Formula & Space group & System & Theory & Result & experiment \\
\hline
Zn$_{5}$Cu & P4/mmm & - & PBEsol & density 7.993 g/cm³; mean distance to the nearest neighbour 2.634 Å; lattice constant a 2.692 Å; lattice constant c 11.19 Å; mean distance from the Zn site to its 12 nearest neighbours 2.687 Å & - \\
OsTeSe & P2/m & - & r2SCAN & density 10.38 g/cm³; mean distance to the nearest neighbour 2.543 Å; lattice constant a 5.157 Å; lattice constant b 3.953 Å; lattice constant c 6.235 Å; β of the conventional cell 93.31 ° & - \\
Pt$_{2}$Zn$_{4}$GaSi & P$\bar{6}$2m & - & r2SCAN & density 10.15 g/cm³; mean distance to the nearest neighbour 2.509 Å; lattice constant a 7.270 Å; lattice constant c 8.033 Å & - \\
IrPTe & Pmn21 & - & r2SCAN & density 10.07 g/cm³; mean distance to the nearest neighbour 2.443 Å; lattice constant a 3.852 Å; lattice constant b 4.947 Å; lattice constant c 6.070 Å; mean distance from the P site to its 4 nearest neighbours 2.452 Å & - \\
Sr$_{3}$RuFe$_{2}$S$_{9}$ & P$\bar{3}$m1 & - & PBEsol & density 4.321 g/cm³; mean distance to the nearest neighbour 2.457 Å; lattice constant a 6.491 Å; lattice constant c 8.048 Å; mean distance from the S site to its 2 nearest neighbours 2.311 Å & - \\
MnCoNiAu$_{6}$ & Cm & - & r2SCAN & density 15.69 g/cm³; mean distance to the nearest neighbour 2.702 Å; lattice constant a 8.833 Å; lattice constant b 4.036 Å; lattice constant c 8.453 Å; β of the conventional cell 107.9 ° & - \\
Cl & I$\bar{4}$3m & - & HSE06+D3 & density 1.079 g/cm³; mean distance to the nearest neighbour 1.964 Å; lattice constant a 9.556 Å; mean distance from the Cl site to its first shell of neighbours 1.964 Å & Cl2 (orthorhombic, Cmce): density = 2030 kg/m³ \\
SrAuBi & P$\bar{6}$m2 & - & r2SCAN & density 8.909 g/cm³; mean distance to the nearest neighbour 3.052 Å; lattice constant a 4.810 Å; lattice constant c 4.592 Å; mean distance from the Au site to its 3 nearest neighbours 2.777 Å & - \\
GaSc3N3As & P3m1 & - & r2SCAN & density 4.110 g/cm³; mean distance to the nearest neighbour 2.123 Å; lattice constant a 3.582 Å; lattice constant c 11.69 Å; mean distance from the Sc site to its first shell of neighbours 2.131 Å & - \\
CuSc$_{2}$AlO$_{5}$ & P3m1 & - & r2SCAN+rVV10 & density 4.216 g/cm³; mean distance to the nearest neighbour 1.998 Å; lattice constant a 3.105 Å; lattice constant c 12.29 Å; mean distance from the Sc site to its 3 nearest neighbours 1.968 Å & - \\
In$_{2}$Al$_{3}$NSb$_{4}$ & R3m & - & r2SCAN & density 4.873 g/cm³; mean distance to the nearest neighbour 2.503 Å; lattice constant a 4.269 Å; lattice constant c 52.56 Å; mean distance from the Al site to its first shell of neighbours 2.508 Å & - \\
ZnLuAlTe$_{4}$ & I$\bar{4}$ & - & r2SCAN & density 5.285 g/cm³; mean distance to the nearest neighbour 2.675 Å; lattice constant a 6.468 Å; lattice constant c 11.68 Å; mean distance from the Lu site to its 4 nearest neighbours 2.909 Å & - \\
Mn$_{6}$CAs$_{2}$ & P$\bar{3}$1m & 10 GPa & PBEsol & density 8.068 g/cm³; mean distance to the nearest neighbour 1.993 Å; mean distance from the As site to its 6 nearest neighbours 2.408 Å & - \\
Ag$_{5}$RhPt$_{2}$ & P3m1 & - & r2SCAN & density 13.24 g/cm³; mean distance to the nearest neighbour 2.799 Å; lattice constant a 2.799 Å; lattice constant c 19.08 Å; mean distance from the Ag site to its 12 nearest neighbours 2.847 Å & - \\
FeC$_{6}$Si$_{2}$N$_{6}$ & P$\bar{3}$m1 & - & rev-vdW-DF2 & density 1.931 g/cm³; mean distance to the nearest neighbour 1.309 Å; lattice constant a 7.149 Å; lattice constant c 5.208 Å; mean distance from the Si site to its 3 nearest neighbours 1.832 Å & - \\
Cs2KRhCl6 & Fm-3m & - & r2SCAN & density 3.420 g/cm³; mean distance to the nearest neighbour 2.699 Å; lattice constant a 10.64 Å; mean distance from the K site to its 6 nearest neighbours 2.967 Å & - \\
HfCo2Sn & P42/mmc & - & PBEsol & density 11.60 g/cm³; mean distance to the nearest neighbour 2.666 Å; lattice constant a 6.181 Å; lattice constant c 6.220 Å & HfCo2Sn (AlCu2Mn type, Fm-3m): density = 11.56 g/cm³ (X-ray density) \\
V$_{4}$SeS$_{3}$Te$_{4}$ & Cm & - & r2SCAN+D3(BJ) & density 5.620 g/cm³; mean distance to the nearest neighbour 2.454 Å; lattice constant a 12.22 Å; lattice constant b 6.859 Å; lattice constant c 8.445 Å; β of the conventional cell 132.0 ° & - \\
C3H20N4Se10 & Fmm2 & - & HSE06+D3 & density 2.535 g/cm³; mean distance to the nearest neighbour 1.340 Å; lattice constant a 8.494 Å; lattice constant b 20.88 Å; lattice constant c 13.32 Å; mean distance from the Se site to its first shell of neighbours 1.716 Å & - \\
Cu$_{2}$MgI$_{4}$ & Cmmm & - & PBEsol & density 5.892 g/cm³; mean distance to the nearest neighbour 2.850 Å; lattice constant a 8.070 Å; lattice constant b 11.38 Å; lattice constant c 4.045 Å; mean distance from the Cu site to its 6 nearest neighbours 2.853 Å & - \\
KNaZnO$_{2}$ & C2/m & - & r2SCAN & density 3.530 g/cm³; mean distance to the nearest neighbour 2.175 Å; lattice constant a 12.27 Å; lattice constant b 3.470 Å; lattice constant c 8.695 Å; β of the conventional cell 125.8 ° & - \\
Y$_{2}$Fe$_{3}$CoGe$_{4}$ & C222 & - & PBEsol & density 7.480 g/cm³; mean distance to the nearest neighbour 2.456 Å; lattice constant a 5.598 Å; lattice constant b 9.839 Å; lattice constant c 5.600 Å; mean distance from the Co site to its 4 nearest neighbours 2.303 Å & - \\
NiCu$_{4}$Al$_{5}$ & P3m1 & - & r2SCAN & density 5.630 g/cm³; mean distance to the nearest neighbour 2.535 Å; lattice constant a 2.727 Å; lattice constant c 20.51 Å; mean distance from the Cu site to its 12 nearest neighbours 2.637 Å & - \\
NpSbS & P4/nmm & - & PBEsol & density 9.784 g/cm³; mean distance to the nearest neighbour 2.739 Å; lattice constant a 4.013 Å; lattice constant c 8.241 Å; mean distance from the S site to its 5 nearest neighbours 2.833 Å & - \\